{"compound": "gas-phase MoO2Cl2 fragmenting into MoO2Cl and atomic chlorine", "method": "r2SCAN-D4//ωB97X-D3(BJ)", "remark": "not checked against measurements", "bond strength (BDE, 0 K) [eV]": 4.38}
{"compound": "the gas-phase dissociation InCl2(NHtBu) → InCl2 + NHtBu", "method": "r2SCAN-D4//ωB97X-D3(BJ)", "remark": "not checked against measurements", "bond strength (BDE, 0 K) [eV]": 2.47}
{"compound": "gas-phase dissociation MoO2(Me-amd)2 → MoO2(Me-amd) + Me-amd", "system": "Me-amd: N,N'-dimethylacetamidinato", "method": "ωB97M-V//ωB97X-D3(BJ)", "remark": "not checked against measurements", "bond strength (BDE, 0 K) [eV]": 2.75}
{"compound": "gas-phase SO2Br fragmenting into SOBr and atomic oxygen", "method": "r2SCAN-D4//ωB97X-D3(BJ)", "remark": "not checked against measurements", "bond strength (BDE, 0 K) [eV]": 3.92}
{"compound": "gas-phase MoBr2(CO)2 fragmenting into MoBr(CO)2 and atomic bromine", "method": "B2GP-PLYP-D3(BJ)//ωB97X-D3(BJ)", "remark": "not checked against measurements; a ground state's spin is unsure", "bond strength (BDE, 0 K) [eV]": 3.56}
{"compound": "the gas-phase dissociation Si(NCO) → Si + NCO", "method": "PBE0-D3(BJ)//ωB97X-D3(BJ)", "remark": "not checked against measurements", "bond strength (BDE, 0 K) [eV]": 4.70}
{"compound": "gas-phase NbOF fragmenting into NbO and atomic fluorine", "method": "r2SCAN-D4//ωB97X-D3(BJ)", "remark": "not checked against measurements", "bond strength (BDE, 0 K) [eV]": 5.85}
{"compound": "gas-phase VCl4 fragmenting into VCl3 and atomic chlorine", "method": "r2SCAN-D4//ωB97X-D3(BJ)", "remark": "not checked against measurements", "bond strength (BDE, 0 K) [eV]": 3.47}
{"compound": "gas-phase SiH3(NSi2H6) fragmenting into SiH2(NSi2H6) and atomic hydrogen", "method": "PBE0-D3(BJ)//ωB97X-D3(BJ)", "remark": "not checked against measurements", "bond strength (BDE, 0 K) [eV]": 3.67}
{"compound": "unimolecular gas-phase decomposition of W(CO)4(PH3) to W(CO)4 + PH3", "method": "ωB97M-V//ωB97X-D3(BJ)", "remark": "not checked against measurements", "bond strength (BDE, 0 K) [eV]": 1.56}
{"compound": "gas-phase dissociation SnH2Et2 → SnH2Et + C2H5", "method": "r2SCAN-D4//ωB97X-D3(BJ)", "remark": "not checked against measurements", "bond strength (BDE, 0 K) [eV]": 2.43}
{"compound": "gas-phase SnH2Cl2 fragmenting into SnH2Cl and atomic chlorine", "method": "ωB97M-V//ωB97X-D3(BJ)", "remark": "not checked against measurements", "bond strength (BDE, 0 K) [eV]": 3.89}
{"compound": "gas-phase dissociation AlCp → Al + Cp", "method": "PBE0-D3(BJ)//ωB97X-D3(BJ)", "remark": "not checked against measurements", "bond strength (BDE, 0 K) [eV]": 3.97}
{"compound": "the gas-phase dissociation CMe2 → CMe + CH3", "method": "B2GP-PLYP-D3(BJ)//ωB97X-D3(BJ)", "remark": "not checked against measurements; a ground state's spin is unsure", "bond strength (BDE, 0 K) [eV]": 3.43}
{"compound": "gas-phase dissociation NHtBu → tBu + NH", "system": "parent molecule: tert-butylaminyl radical", "method": "B2GP-PLYP-D3(BJ)//ωB97X-D3(BJ)", "remark": "not checked against measurements", "bond strength (BDE, 0 K) [eV]": 3.20}
{"compound": "gas-phase dissociation AlMe2(OPh) → AlMe(OPh) + CH3", "method": "B2GP-PLYP-D3(BJ)//ωB97X-D3(BJ)", "remark": "not checked against measurements", "bond strength (BDE, 0 K) [eV]": 3.48}
{"compound": "gas-phase MoCl2(OH) fragmenting into MoCl(OH) and atomic chlorine", "method": "CCSD(T)//ωB97X-D3(BJ)", "remark": "not checked against measurements", "bond strength (BDE, 0 K) [eV]": 4.12}
{"compound": "gas-phase Si2H5Cl fragmenting into SiH3SiHCl and atomic hydrogen", "system": "parent molecule: chlorodisilane", "method": "PBE0-D3(BJ)//ωB97X-D3(BJ)", "remark": "not checked against measurements", "bond strength (BDE, 0 K) [eV]": 3.55}
{"compound": "gas-phase InH3 fragmenting into InH2 and atomic hydrogen", "method": "PBE0-D3(BJ)//ωB97X-D3(BJ)", "remark": "not checked against measurements", "bond strength (BDE, 0 K) [eV]": 2.91}
{"compound": "gas-phase NH2Br fragmenting into NHBr and atomic hydrogen", "method": "B2GP-PLYP-D3(BJ)//ωB97X-D3(BJ)", "remark": "not checked against measurements", "bond strength (BDE, 0 K) [eV]": 3.89}
{"compound": "the gas-phase dissociation CF3COMe → CF3CO + CH3", "system": "parent molecule: 1,1,1-trifluoroacetone", "method": "ωB97M-V//ωB97X-D3(BJ)", "remark": "not checked against measurements", "bond strength (BDE, 0 K) [eV]": 3.83}
{"compound": "the gas-phase dissociation BH2(SiMe3) → BH2 + SiMe3", "method": "ωB97M-V//ωB97X-D3(BJ)", "remark": "not checked against measurements", "bond strength (BDE, 0 K) [eV]": 3.79}
{"compound": "gas-phase LaI2 fragmenting into LaI and atomic iodine", "method": "ωB97M-V//ωB97X-D3(BJ)", "remark": "not checked against measurements; includes a large, rough spin-orbit shift; a ground state's spin is unsure; spin-contaminated", "bond strength (BDE, 0 K) [eV]": 3.67}
{"compound": "gas-phase dissociation Si(OH)(OEt) → Si(OH) + OEt", "method": "r2SCAN-D4//ωB97X-D3(BJ)", "remark": "not checked against measurements; a structure keeps a stray imaginary mode", "bond strength (BDE, 0 K) [eV]": 4.54}